Simulation summary

| Formula | Case | Method | Remark | Segregation energy from a substitutional site in bulk Ru (negative if bound) [eV] |
|---|---|---|---|---|
| Ni-doped (20-21)[1-210] symmetric tilt GB in hcp Ru | Ru-site substitution at the site of greatest compression, GB area per solute 0.72 nm² | r²SCAN | this method missed its lab check | -0.27 |